formula	case	theory	B-O distance (bond to the leaving group) [Å]
intermediate in the aqueous cleavage of the B-O bond of BF2-OSi(OH)3 (a cluster model of borosilicate glass) by F⁻	3 further explicit waters, etchant at 1 mol/L, associative path; at this point: adduct	B3LYP-D4/C-PCM	1.439